Calculations on γ-Ca2SiO4 in Pnma with r²SCAN yield a lattice contribution to the thermal conductivity along b at 300 K (Boltzmann transport, r2SCAN meta-GGA) of 8.11 W/(m K), a c-axis lattice thermal conductivity at 300 K from the Boltzmann transport equation with r2SCAN of 8.93 W/(m K), a phonon mean free path at which the normalized cumulative κ_L reaches 0.5 (BTE with r2SCAN, T = 300 K) of 30.8 nm, an average LTC at 300 K excluding isotope scattering, from r2SCAN Boltzmann transport calculations of 7.55 W/(m K), a four-phonon scattering fraction for heat-carrying modes at 300 K from the Boltzmann transport equation with r2SCAN of 4.2 % and a largest principal value of the lattice thermal conductivity tensor at 300 K calculated with the r²SCAN functional of 8.93 W/(m K).